- hexagonal GeMn3: MACE-MPA-0 (machine-learned potential) softest optical mode frequency at q = 0 (negative if unstable) 80.60 cm-1